Calculated properties

compound; space group; theory; result
BaCu3; Pmmn; DFT (r2SCAN); "interband ε2 (0.5 eV) 69; interband ε2 (0.75 eV) 48; interband ε2 (1 eV) 28; interband ε2 (1.25 eV) 22; interband ε2 (1.5 eV) 17; interband ε2 (2 eV) 10"
CrRh; Pmma; DFT (r2SCAN); "interband ε2 (3 eV) 22; interband ε2 (5 eV) 8.5"
La3ScMg2; P4/mmm; DFT (r2SCAN); "interband ε2 (0.5 eV) 55; interband ε2 (0.75 eV) 44; interband ε2 (1 eV) 39; interband ε2 (1.25 eV) 33; interband ε2 (1.5 eV) 26; interband ε2 (2 eV) 19"
Ti6Sn2Si; P-62m; DFT (r2SCAN); "interband ε2 (3 eV) 16; interband ε2 (5 eV) 12"
Sc2TiRh3; P4/mmm; DFT (r2SCAN); "interband ε2 (0.5 eV) 62; interband ε2 (0.75 eV) 46; interband ε2 (1 eV) 37; interband ε2 (1.25 eV) 26; interband ε2 (1.5 eV) 18; interband ε2 (2 eV) 12"
Ti2CoZn2; I4/mmm; DFT (r2SCAN); "interband ε2 (3 eV) 19; interband ε2 (5 eV) 8.8"
NbBi; Pmma; r2SCAN+rVV10; "interband ε2 (0.5 eV) 26; interband ε2 (0.75 eV) 30; interband ε2 (1 eV) 29; interband ε2 (1.25 eV) 34; interband ε2 (1.5 eV) 32; interband ε2 (2 eV) 26"
SrAgZn2In; Imm2; DFT (r2SCAN); "interband ε2 (0.5 eV) 50; interband ε2 (0.75 eV) 32; interband ε2 (1 eV) 32; interband ε2 (1.25 eV) 29; interband ε2 (1.5 eV) 26; interband ε2 (2 eV) 13"
Ca3Ag3Au2; P-62m; DFT (r2SCAN); "interband ε2 (3 eV) 4.4; interband ε2 (5 eV) 3.5"
NbPtGa; P-6m2; DFT (r2SCAN); "interband ε2 (0.5 eV) 63; interband ε2 (0.75 eV) 58; interband ε2 (1 eV) 33; interband ε2 (1.25 eV) 35; interband ε2 (1.5 eV) 36; interband ε2 (2 eV) 22"
Y4Ru3Pd; P4/mmm; DFT (r2SCAN); "interband ε2 (0.5 eV) 59; interband ε2 (0.75 eV) 28; interband ε2 (1 eV) 26; interband ε2 (1.25 eV) 19; interband ε2 (1.5 eV) 17; interband ε2 (2 eV) 13"
NbCoNiGa; F-43m; DFT (r2SCAN); "interband ε2 (3 eV) 23; interband ε2 (5 eV) 10"
ordered YIn1.5Al1.5; Pmmm; DFT (r2SCAN); "interband ε2 (0.5 eV) 21; interband ε2 (0.75 eV) 12; interband ε2 (1 eV) 16; interband ε2 (1.25 eV) 23; interband ε2 (1.5 eV) 40; interband ε2 (2 eV) 40"
Ca2RhIrGe2; Ibam; DFT (r2SCAN); "interband ε2 (0.5 eV) 14; interband ε2 (0.75 eV) 11; interband ε2 (1 eV) 17; interband ε2 (1.25 eV) 21; interband ε2 (1.5 eV) 17; interband ε2 (2 eV) 16"
NdPdAs; P63/mmc; DFT (r2SCAN); "interband ε2 (3 eV) 9.7; interband ε2 (5 eV) 8.4"
SrNiIrZn; R3m; DFT (r2SCAN); "interband ε2 (3 eV) 16; interband ε2 (5 eV) 3.6"